DFT results

[MACE-MPA-0 (machine-learned potential)] vanadium copper oxide V4Cu5O12 [C2/c] (remark: without LO-TO splitting): highest phonon wavenumber at q = 0 (without LO–TO splitting) = 559 cm-1
[DFT-PBEsol] Cd4Co intermetallic [Ibam] (remark: without LO-TO splitting): highest phonon wavenumber at q = 0 (without LO–TO splitting) = 279 cm-1
[DFT-PBEsol] Ni5AgIn9 intermetallic [P31m] (remark: without LO-TO splitting): highest phonon wavenumber at q = 0 (without LO–TO splitting) = 230 cm-1
[SevenNet-0 (machine-learned potential)] Co4Si5 [I4/mmm] (remark: without LO-TO splitting): highest phonon wavenumber at q = 0 (without LO–TO splitting) = 462 cm-1
[AM05+SOC] B2 NiAl [Pm-3m] (remark: without LO-TO splitting): highest phonon wavenumber at q = 0 (without LO–TO splitting) = 309 cm-1
[hybrid DFT (HSE06)] scandium molybdenum boride ScMo2B6 [P6/mmm] (remark: without LO-TO splitting): highest phonon wavenumber at q = 0 (without LO–TO splitting) = 870 cm-1
[DFT-PBEsol] NbVPt14 intermetallic [P-1] (remark: without LO-TO splitting): highest phonon wavenumber at q = 0 (without LO–TO splitting) = 218 cm-1
[DFT-PBEsol] magnesium cadmium mercury sulfide MgCdHg2S4 [Pmm2] (remark: without LO-TO splitting): highest phonon wavenumber at q = 0 (without LO–TO splitting) = 343 cm-1
[DFT-PBEsol] magnesium indium nitride Mg2In6N [Fm-3m] (remark: without LO-TO splitting): highest phonon wavenumber at q = 0 (without LO–TO splitting) = 186 cm-1
[PET-OMat-S (machine-learned potential)] gadolinium cobalt aluminum silicide Gd2CoAl4Si2 [I4/mmm] (remark: without LO-TO splitting): highest phonon wavenumber at q = 0 (without LO–TO splitting) = 383 cm-1
[hybrid DFT (HSE06)] SrScPt2Ga2 [P-3m1] (remark: without LO-TO splitting): highest phonon wavenumber at q = 0 (without LO–TO splitting) = 238 cm-1
[MACE-MPA-0 (machine-learned potential)] magnesium lanthanum cobalt carbide MgLa2CoC [P4/mmm] (remark: without LO-TO splitting): highest phonon wavenumber at q = 0 (without LO–TO splitting) = 672 cm-1
[PET-OMat-S (machine-learned potential)] MoCoSi [F-43m] (remark: without LO-TO splitting): highest phonon wavenumber at q = 0 (without LO–TO splitting) = 317 cm-1
[SevenNet-0 (machine-learned potential)] LaPt2Al2 [P4/nmm] (remark: without LO-TO splitting): highest phonon wavenumber at q = 0 (without LO–TO splitting) = 273 cm-1
[PET-OMat-S (machine-learned potential)] As1 Hg1 P1 [I212121] (remark: without LO-TO splitting): highest phonon wavenumber at q = 0 (without LO–TO splitting) = 344 cm-1
[rev-vdW-DF2] Al2 Mg2 S3 Te2 [P-3m1] (remark: without LO-TO splitting): highest phonon wavenumber at q = 0 (without LO–TO splitting) = 548 cm-1
[DFT-PBEsol] lithium zirconium rhodium germanide LiZrRhGe [F-43m] (remark: without LO-TO splitting): highest phonon wavenumber at q = 0 (without LO–TO splitting) = 406 cm-1
[DFT-PBEsol] UPd2Al3 intermetallic [P6/mmm] (remark: not the ground state; without LO-TO splitting): highest phonon wavenumber at q = 0 (without LO–TO splitting) = 474 cm-1
[DFT (r2SCAN)] UNiGa5 intermetallic [P4/mmm] (remark: not the ground state; doubtful; without LO-TO splitting): highest phonon wavenumber at q = 0 (without LO–TO splitting) = 232 cm-1
[vdW-DF2] sodium barium cobalt hydride NaBaCoH6 [F-43m] (remark: without LO-TO splitting): highest phonon wavenumber at q = 0 (without LO–TO splitting) = 1683 cm-1
[DFT (r2SCAN)] lutetium oxide Lu3O [P6322] (remark: without LO-TO splitting): highest phonon wavenumber at q = 0 (without LO–TO splitting) = 316 cm-1
[DFT-PBEsol] titanium cobalt nickel germanide TiCoNi2Ge2 [P4mm] (remark: without LO-TO splitting): highest phonon wavenumber at q = 0 (without LO–TO splitting) = 320 cm-1
[PET-OMat-S (machine-learned potential)] TaRhPtZn [I-4m2] (remark: without LO-TO splitting): highest phonon wavenumber at q = 0 (without LO–TO splitting) = 189 cm-1
[PET-OMat-S (machine-learned potential)] ScNbCoSi2 [C2/m] (remark: without LO-TO splitting): highest phonon wavenumber at q = 0 (without LO–TO splitting) = 449 cm-1
[DFT-PBEsol] indium yttrium aluminum nitride InYAl2N4 [P3m1] (remark: without LO-TO splitting): highest phonon wavenumber at q = 0 (without LO–TO splitting) = 771 cm-1
[PET-OMat-S (machine-learned potential)] Pt2CuAl4 intermetallic [C2/m] (remark: without LO-TO splitting): highest phonon wavenumber at q = 0 (without LO–TO splitting) = 341 cm-1
[SevenNet-l3i5 (machine-learned potential)] Zr2TiMo9 intermetallic [Immm] (remark: without LO-TO splitting): highest phonon wavenumber at q = 0 (without LO–TO splitting) = 252 cm-1
[PET-OMat-S (machine-learned potential)] rubidium potassium phosphide RbK5P2 [P3m1] (remark: without LO-TO splitting): highest phonon wavenumber at q = 0 (without LO–TO splitting) = 157 cm-1
[DFT-PBEsol] Ru2CoPt4Ag intermetallic [P4/mmm] (remark: without LO-TO splitting): highest phonon wavenumber at q = 0 (without LO–TO splitting) = 232 cm-1
[hybrid DFT (HSE06)] Ti4IrNi3 intermetallic [R-3m] (remark: without LO-TO splitting): highest phonon wavenumber at q = 0 (without LO–TO splitting) = 280 cm-1
[DFT-PBEsol] Ba2ZrTiO6 [P4/mmm] (remark: without LO-TO splitting): highest phonon wavenumber at q = 0 (without LO–TO splitting) = 703 cm-1
[PET-OMAD-S (machine-learned potential)] Si3Ge6C [R3m] (remark: without LO-TO splitting): highest phonon wavenumber at q = 0 (without LO–TO splitting) = 717 cm-1